We ran DFT (r2SCAN) on lutetium lead carbide (Lu₃PbC) (No. 221) and found that its K0 is 92 GPa.
We ran DFT (r2SCAN) on the Mn-Fe-Pt-Ni compound Mn₂FePtNi₂ (No. 156) and found that its cell parameter a is 4.152 Å, its c-axis lattice parameter is 5.171 Å, its theoretical density is 10.28 g/cm3 and its average nearest-neighbour interatomic distance is 2.498 Å.
When tantalum gallium carbide (Ta₂GaC) (No. 194) (pressurized to 15 GPa) is calculated with HSEsol, the N(E) within ~0.2 eV of EF is 0.272 states/eV per atom.
We ran DFT (PBEsol) on the Co-Pd-Cu compound Co₄PdCu (No. 174) and found that its modulus of rigidity (Hill average) is 85.36 GPa, its Hill-averaged Young's modulus is 226.4 GPa, its elastic stiffness constant C11 is 341.1 GPa, its elastic stiffness constant C12 is 183.7 GPa, its elastic stiffness constant C13 is 130.9 GPa and its elastic stiffness constant C33 is 383.1 GPa.
We ran hybrid DFT (HSE06) on the Zr-Os-Ru compound Zr₈OsRu (No. 2) ([001] axis strained uniaxially by +1.6%) and found that its V/N is 20.9 A^3/atom.
When the Co-Ru compound Co₃Ru₂ (No. 123) is calculated with BEEF-vdW (remark: doubtful), the V/N is 12.1 A^3/atom.
We ran DFT (r2SCAN) on Ba₂SnGeO₆ (No. 123) and found that its E_f is -2.38 eV per atom.
When Ti4Ag3Au5 (I4mm) (I4mm order with 60% unlike pairs) is calculated with DFT (PBEsol), the N(E) within ~0.4 eV of EF is 0.430 states/eV per atom and the energy per atom referenced to the Imm2 atomic arrangement is 1.805 meV per atom.
We ran DFT (r2SCAN) on cesium scandium iodide (Cs₂ScI₅) (No. 123) (remark: doubtful) and found that its orientationally averaged effective hole mass (harmonic average) is 0.922 m_0.
When Co6TiSi4 (P-6m2) (at 8 GPa) is calculated with CHGNet 0.3.0 (machine-learned potential), the V/N is 11.3 A^3/atom.
When Ti5In4Ge (P4/mmm) is calculated with MACE-MPA-0 (machine-learned potential), the elastic stiffness constant C44 is 75.72 GPa, the Voigt-Reuss-Hill Poisson ratio ν_VRH is 0.300, the longitudinal wave speed cL in a polycrystal is 4.893 km/s, the vt (polycrystal) is 2.617 km/s and the Debye temperature ΘD from the average sound velocity is 329.7 K.
We ran PET-MAD-S 1.6 (machine-learned potential) on magnesium titanium carbide (MgTi₃C) (No. 221) (remark: without LO-TO splitting) and found that its ω_max(Γ) is 598 1/cm.